Cr5O12 [P2_13] was studied in r²SCAN+U, where its compression modulus equals 70 GPa.
LiScS2 [R-3m] was studied in r²SCAN+rVV10, where its compression modulus equals 61 GPa.
RuOsTe4 [P2/m] was studied in r²SCAN+rVV10, where its compression modulus equals 127 GPa.
Ba3PO4N [P21/c] was studied in r²SCAN, where its compression modulus equals 66 GPa.
BeAl2Si34C36 [Cm] was studied in r²SCAN, where its compression modulus equals 222 GPa.
Mn2FeNi6Ir3 [P-3m1] was studied in r²SCAN, where its compression modulus equals 227 GPa.
BeV2O6 [C2] was studied in r²SCAN+U, where its compression modulus equals 19 GPa.
Within r²SCAN+U, PbNiV2O8 [C2/m] is found to have a compression modulus of 83 GPa.
Within r²SCAN+rVV10, ordered Ga0.5Al0.5AsO4 [P-1] is found to have a compression modulus of 246 GPa.
Within r²SCAN, Zr5InBi3 [P6_3/mcm] is found to have a compression modulus of 103 GPa.
PdCu47Ge6 [P1] was studied in r²SCAN, where its compression modulus equals 151 GPa.
Within r²SCAN, LuMnB2 [Pnma] is found to have a compression modulus of 134 GPa.
Within r²SCAN, GdTiTaO6 [Pna21] is found to have a compression modulus of 191 GPa.
2H-barium manganese trioxide [P6_3/mmc] was studied in r²SCAN+U, where its compression modulus equals 93 GPa.
Within r²SCAN, NaGaSiO4 [R3] is found to have a compression modulus of 72 GPa.
Cu6Si [Cmcm] was studied in r²SCAN, where its compression modulus equals 165 GPa.
CsRaBiTeO6 [P4_2/mmc] was studied in GGA-PBEsol, where its compression modulus equals 119 GPa.
Within r²SCAN, Zr4N3 [C2/m] is found to have a compression modulus of 210 GPa.
RbAlTe2 [I4/mcm] was studied in r²SCAN+rVV10, where its compression modulus equals 23 GPa.
Cs3Rb3In6Sb4Te8 [P-1] was studied in r²SCAN+rVV10, where its compression modulus equals 16 GPa.
FeNi3 [C2/m] was studied in r²SCAN, where its compression modulus equals 209 GPa.
CoGeTeO6 [P4_2nm] was studied in r²SCAN, where its compression modulus equals 209 GPa.
Within r²SCAN, ThB2O5 [P3_121] is found to have a compression modulus of 216 GPa.
Within r²SCAN, Ca5ZnO6 [C2/m] is found to have a compression modulus of 124 GPa.